## Cs2CdI4 (P21/m), Ga substituting for Cd, 1 in 4
r2SCAN+D4 results
net spin moment of the cell: 1 μB
largest spin moment on one atom: 0.294 μB

## Cu2PrGe2 (I4/mmm), (100) surface plane, 4.1 Å slab
PBEsol+SOC results
density of states within about 0.2 eV of the Fermi level: 1.741 states/eV per atom
largest spin moment on one atom: 2.048 μB
largest orbital moment on one atom, in size: 1.621 μB